Simulation summary

InCl in Cmcm by DFT (PBEsol) -> formation energy from the elements -0.82 eV/atom; vs expt.: InCl (P213): formation enthalpy -186 kJ/mol, or -0.964 eV/atom (298 K)
W2Mo2TeS3Se4 in Pm by r2SCAN+D3(BJ) -> formation energy from the elements -0.73 eV/atom
BaPd2SbBi in Pmm2, (010) surface, 17.1 Å film by DFT (PBE) -> density of states N(E) averaged over approximately E_F ± 0.2 eV 0.566 states/eV per atom
GaAl3N4 in P-43m, neutral V_N, 32 atoms/cell by DFT (PBEsol) -> average nearest-neighbor outward relaxation at the defect site -0.021 Å, displacement d_max of the most displaced host atom 0.062 Å
Ag3W in Fm-3m by vdW-DF-cx -> formation energy from the elements 0.84 eV/atom
CuInTe2 in P3m1 by DFT (PBE) -> formation energy from the elements -0.22 eV/atom; vs expt.: CuInTe2 (I-42d): formation enthalpy -107.1 kJ/mol, or -0.2775 eV/atom
W2Mo2Se7Te in Pm by PBE+D3(BJ) -> direction-averaged hole mass m_h (harmonic mean) 0.924 m_0
(001) MnP-type IrSi surface in Pnma, 12.5 Å thick film by DFT (PBE) (remark: doubtful: it includes the strain energy of another functional's geometry) -> γ_surf 2.29 J/m^2
TaRu3 in Pm-3m, Au substituting for Ru, 1 in 24 by DFT (PBE) -> density of states N(E) averaged over approximately E_F ± 0.4 eV 1.057 states/eV per atom
HfZr2TiSi4 in Pm, Ta substituting for Zr (site 1 of 2), 25% Ta by DFT (PBEsol) -> density of states N(E) averaged over approximately E_F ± 0.4 eV 0.349 states/eV per atom
Zr3CN2 in P-1, neutral N interstitial, 24-atom cell by DFT (PBE) -> density of states N(E) averaged over approximately E_F ± 0.4 eV 0.271 states/eV per atom
PtNiSi2 in Pmn21, (100) surface, 8.8 Å film by DFT (PBE) -> work function φ 4.88 eV
(11-20) NiCu surface in P-6m2, 7.4 Å thick film by optB88-vdW (remark: doubtful) -> net magnetization 0.17 μB per atom
(001) anatase-type ZrO2 surface, 13.5 Å thick film by PW91 (remark: doubtful: it includes the strain energy of another functional's geometry) -> γ_surf 1.09 J/m^2; vs expt.: ZrO2 (monoclinic, P21/c): mean surface energy 1.9 J/m² (surface enthalpy, derived from experimental data)
TaMoN2, (10-10) slab, roughly 8 Å in thickness, outermost N sites occupied by C by DFT (PBE) -> work function φ 4.64 eV
Sn6C5Ge in P3m1, N_C (site 5 of 5), 1 of 15 replaced by PET-MAD-S 1.6 (machine-learned potential) (remark: doubtful: it includes the strain energy of another functional's geometry) -> substitution energy E_sub -1.12 eV